compound & symmetry & case & theory & remark & quadrupole coupling constant C$_Q$(²⁷Al) [MHz] & Voronoi atomic spin population ρ [electrons] \\
\hline
wurtzite AlN & P6$_3$mc & Ti$_{Al}$–Zr$_{Al}$, charge -1, spin 1/2, about Cs symmetry, nucleus: Al with 4 N at 1.84 to 1.90 Å, 3.27 Å from the atom with the most spin, mean of 2 alike & PBEsol on HSE06 geometries & the ground state is unsure & -2.70 & 0.004 \\
alpha-Al$_2$O$_3$ & R$\bar{3}$c & Mg$_{Al}$–Zr$_{Al}$, charge -1, spin 1/2, about C1 symmetry, nucleus: Al with 6 O at 1.78 to 2.00 Å, 3.62 Å from the atom with the most spin & DD-PBE0 on HSE06 geometries & - & -6.66 & 0.004 \\